Computed values

rhombohedral Mg2Cu3SbO6 in R-3c, -2.4% biaxial strain parallel to (10-10) by r2SCAN → volume 11 Å³/atom
monoclinic Sr3CoC3P2N in Pm by HSE06 → volume 21 Å³/atom
Ga3Al5PAs7 in R3m by PBEsol → volume 23 Å³/atom
orthorhombic Hg2Cd3Se4Te in Imm2 by PBEsol → volume 30 Å³/atom